{"compound": "IrCuB", "space_group": "Fdd2", "system": "neutral Ir-on-B antisite, 24-atom cell", "method": "DFT-PBEsol", "mean outward shift of the defect site's first shell of neighbours [Å]": 0.249, "largest shift of a host atom [Å]": 1.085}
{"compound": "ScZr8", "space_group": "P6/mmm", "system": "(10-10) surface, 7.4 Å film", "method": "DFT-r2SCAN", "work function [eV]": 4.18}
{"compound": "Ag3Ni3TeO8", "space_group": "C2/m", "method": "DFT-r2SCAN", "lattice constant a [Å]": 10.35, "lattice constant b [Å]": 6.021, "lattice constant c [Å]": 7.245}
{"compound": "(1 0 0) WRh₂Cu surface", "space_group": "I4/mmm, tetragonal", "system": "9.6 Å slab", "method": "PET-OMAD-S (machine-learned potential)", "surface energy [J/m²]": 2.66}
{"compound": "Cs₂NaFeBr₆", "space_group": "I4/mmm, tetragonal", "method": "DFT-r2SCAN", "remark": "not the ground state", "lattice constant a [Å]": 7.743, "lattice constant c [Å]": 10.95}
{"compound": "Hf₂S", "space_group": "P6₃/mmc, hexagonal", "system": "Y incorporated on the Hf sublattice, 1 of 16 replaced", "method": "DFT-r2SCAN", "substitution energy [eV]": -0.07}
{"compound": "Ti3Nb3Ge2Si", "space_group": "P-62m", "method": "r2SCAN+SOC", "density of states within about 0.2 eV of the Fermi level [states/eV per atom]": 0.710}
{"compound": "(112̄0) Ca₂NCl surface", "space_group": "P6₃/mmc, hexagonal", "system": "7.2 Å slab", "method": "DFT-HSE06", "computed band gap [eV]": 2.15}
{"compound": "(101̄0) La₃RhPt₂Sn₃ surface", "space_group": "P6̄2m, hexagonal", "system": "13.1 Å slab", "method": "DFT-PBEsol", "density of states within about 0.2 eV of the Fermi level [states/eV per atom]": 0.517}
{"compound": "SrSc₂In₃", "space_group": "P4/mmm, tetragonal", "method": "DFT-HSE06", "computed band gap [eV]": 0.00}
{"compound": "(112̄0) ZrNiGe surface", "space_group": "P6₃mc, hexagonal", "system": "6.1 Å slab", "method": "DFT-r2SCAN", "mean distance to the nearest neighbour [Å]": 2.449, "distance between the film's outermost nuclei [Å]": 4.343, "shortest distance between two atoms [Å]": 2.406}
{"compound": "La6Ag2Zn", "space_group": "P-3m1", "method": "PET-MAD-S 1.6 (machine-learned potential)", "bulk modulus [GPa]": 37}
{"compound": "WPtAu", "space_group": "P4/nmm", "system": "(001) surface, 12.3 Å film", "method": "PET-OMat-S (machine-learned potential)", "surface energy [J/m²]": 0.68}
{"compound": "ordered In₀.₅Ga₀.₅Se", "space_group": "P3m1, trigonal", "system": "nanosheet, N = 3 layers", "method": "HSE06@PBE", "remark": "doubtful", "electron affinity [eV]": 4.17}
{"compound": "PtPd₅Cu₆", "space_group": "C2/m, monoclinic", "system": "Ag incorporated on the Cu sublattice (next to 6 Pd and 2 Pt), 1 of 18 replaced", "method": "HISS", "density of states within about 0.4 eV of the Fermi level [states/eV per atom]": 0.333}
{"compound": "WTiMo2S8", "space_group": "P3m1", "system": "Nb substituting for Mo (site 1 of 2), 1 in 6", "method": "DFT-r2SCAN", "density of states within about 0.4 eV of the Fermi level [states/eV per atom]": 0.214}
{"compound": "ordered Cs₀.₅Rb₀.₅Ag₃Te₀.₅S₁.₅", "space_group": "Cm, monoclinic", "method": "DFT-r2SCAN", "hole mass (harmonic mean over directions) [m_e]": 0.615, "shear modulus (Hill average) [GPa]": 6.47, "Young's modulus (Hill average) [GPa]": 16.64, "energy of mixing from CsRbAg6Te4 and CsRbAg6S4 in the C2/m structure [meV/atom]": 2.030, "Poisson's ratio (Hill average)": 0.287, "longitudinal speed of sound in a polycrystal [km/s]": 2.145}
{"compound": "La₃FeC₃", "space_group": "Cmcm, orthorhombic", "method": "DFT-PBEsol", "density of states within about 0.4 eV of the Fermi level [states/eV per atom]": 0.647, "spin polarisation near the Fermi level [%]": -0.34, "shear modulus (Hill average) [GPa]": 23.02, "Young's modulus (Hill average) [GPa]": 63.96, "largest spin moment on one atom [μB]": 0.371, "Poisson's ratio (Hill average)": 0.389}
{"compound": "Cd₃Hg₃S₂Te₄", "space_group": "Pm, monoclinic", "method": "DFT-HSE06", "computed widest gap near the Fermi level [eV]": 0.321, "computed gap between filled and empty levels [eV]": 0.321}
{"compound": "(1 1 0) ordered Mg₀.₅Cd₀.₅S₀.₅Se₀.₅ surface", "space_group": "P4/mmm, tetragonal", "system": "16.3 Å slab", "method": "HISS", "remark": "doubtful: this k-mesh is coarse for a metal", "electron affinity [eV]": 4.41}
{"compound": "HfZr3Al2C2", "space_group": "P3m1", "method": "r2SCAN-L", "density of states within about 0.4 eV of the Fermi level [states/eV per atom]": 0.359}
{"compound": "Ga₆NSbP₂As₂", "space_group": "Pm, monoclinic", "method": "PET-OMAD-S (machine-learned potential)", "transverse speed of sound in a polycrystal [km/s]": 2.717, "elastic Debye temperature [K]": 329.4}
{"compound": "TiSi₂", "space_group": "C2/c, monoclinic", "system": "Pd incorporated on the Si sublattice (12-fold site), 1 of 20 replaced", "method": "rSCAN", "density of states within about 0.4 eV of the Fermi level [states/eV per atom]": 0.341}
{"compound": "LiAgSO4", "space_group": "I-4", "system": "(100) surface, 10.1 Å film", "method": "DFT-HSE06", "computed band gap [eV]": 4.71}